B2 TiRe, r2SCAN structure by r2SCAN + SOC + Boltzmann transport with a constant relaxation time (remark: the same calculation in r2SCAN missed its lab check on Hall coefficients for a constant mean free path) → ordinary Hall coefficient R0 in the weak-field limit at 295 K (negative for electron-like carriers) 1.28 ×10⁻¹⁰ m³/C
monoclinic TaS₃ (No. 11), r2SCAN structure, axes b < a < c by PBEsol + Boltzmann transport with a constant relaxation time (remark: the same calculation in r2SCAN missed its lab check on Hall coefficients for a constant mean free path; without dispersion, so weakly bound layers or chains may lie too far apart; a component's sign depends on the scattering that is assumed; so anisotropic that a polycrystal's value can lie far from the mean; numerically unsure, as it hardly conducts in one direction) → low-field ordinary Hall constant at 295 K, averaged over field directions (positive if hole-like) -23.4 ×10⁻¹⁰ m³/C
tetragonal Hf₂GaSb₃ (No. 115), r2SCAN structure by PBEsol + Boltzmann transport with a constant relaxation time (remark: the same calculation in r2SCAN missed its lab check on Hall coefficients for a constant mean free path; the mean Hall coefficient's sign depends on the scattering that is assumed; so anisotropic that a polycrystal's value can lie far from the mean) → ordinary Hall coefficient for B ∥ a and ωcτ ≪ 1 at 295 K (RH < 0 for electrons) -3.67 ×10⁻¹⁰ m³/C, initial slope dρ_H/dB of the ordinary Hall resistivity at 295 K for B ∥ c (negative if electron-like) -0.776 ×10⁻¹⁰ m³/C, low-field ordinary Hall constant at 295 K, averaged over field directions (positive if hole-like) -2.70 ×10⁻¹⁰ m³/C
tetragonal Sc₂BC₂ (No. 139), r2SCAN structure by HSE06 + Boltzmann transport with a constant relaxation time (remark: the same calculation in r2SCAN missed its lab check on Hall coefficients for a constant mean free path; a component's sign depends on the scattering that is assumed) → ordinary Hall coefficient for B ∥ a and ωcτ ≪ 1 at 295 K (RH < 0 for electrons) -0.446 ×10⁻¹⁰ m³/C, initial slope dρ_H/dB of the ordinary Hall resistivity at 295 K for B ∥ c (negative if electron-like) -0.300 ×10⁻¹⁰ m³/C, low-field ordinary Hall constant at 295 K, averaged over field directions (positive if hole-like) -0.397 ×10⁻¹⁰ m³/C